Calculated properties

crystal; system; theory; Wiberg bond index of the W–N bond to the leaving group; IAO partial charge of the central W [e]; IAO partial charge of the leaving nitrogen atom [e]
second transition state in the aqueous cleavage of the W-N bond of WO2(OH)-NHWO2OH (a cluster model of the oxidised surface of a nitride of W) by HO2⁻ (keeping its O-O bond); "3 further explicit waters, etchant at 1 mol/L, a path on which the metal first binds the new group; at this point: H transfer"; ωB97M-V/SMD//B3LYP-D4; 0.26; 2.03; -0.96